NaGa2Hf2N5 (P63mc), element: Ga | GIPAW in r²SCAN-L, on the structure from r²SCAN | average δ(⁷¹Ga): 296 ppm | maximum ⁷¹Ga magnetic shielding span Ω: 242 ppm